(0001) WBTe3 surface in P-3m1 by r2SCAN+D4 -> surface formation energy 0.14 J m⁻²
(021) Al2CS surface in C222 by DFT (r2SCAN) -> surface formation energy 1.65 J m⁻²
(10-12) RbScTe2 surface in P63/mmc by r2SCAN+rVV10 -> surface formation energy 0.45 J m⁻²
(010) MgAl2O4 surface in P2/c by DFT (r2SCAN) -> surface formation energy 2.03 J m⁻²; vs expt.: MgAl2O4 (spinel, Fd-3m): mean surface energy = 1.8 J/m² (surface enthalpy, average over faces, derived indirectly, oxide melt solution calorimetry)
(312) Ti2Os4SnSi surface in P4/mmm by DFT (r2SCAN) -> surface formation energy 2.72 J m⁻²
(001) KNaCa2Re2O10 surface in P4/nmm by DFT (r2SCAN) -> surface formation energy 0.12 J m⁻²
(11-23) KAuTe surface in P63/mmc by DFT (r2SCAN) -> surface formation energy 0.25 J m⁻²
(134) Ba3Sr6Mg6Cu6As4P8 surface in C2/m by DFT (r2SCAN) -> surface formation energy 0.75 J m⁻²
CdIn2GeP4 in Pmn21, (120) surface by r2SCAN+rVV10 -> surface formation energy 0.76 J m⁻²
(13-1) NaAg3Th2O6 surface in C2/m by DFT (r2SCAN) -> surface formation energy 0.64 J m⁻²
(110) Sc2WRu5B2 surface in P4/mbm by DFT (r2SCAN) -> surface formation energy 2.66 J m⁻²
(110) Hf2OsTl surface in P4/mmm by DFT (r2SCAN) -> surface formation energy 1.38 J m⁻²